DFT results

GGA-PBEsol gives an atomically thin sheet of InSb3Se4TeS an E_mix (reference: InSb3Se4Te2 and InSb3Se4S2 sheets of the same type) of 23.18 meV/atom.